hydroxylated monoclinic HfO$_{2}$($\bar{1}$11) surface (2.3 terminal OH/nm², 2.3 bridging OH/nm²), surface Hf atom (bonded to 6 O and H; 1.9 Å below the adsorbate-free surface's top heavy atom) beside intact adsorbed SiH3Cl, coverage 0.76 per nm² by r2SCAN on r2SCAN+rVV10 geometries (remark: partly dissociated, with a bond stretched by over 18%; at best metastable, as a reacted form is lower) -> Bader charge of Hf (ground state) 2.60 e, Bader charge of Hf (with the core hole, counting its charge) 2.73 e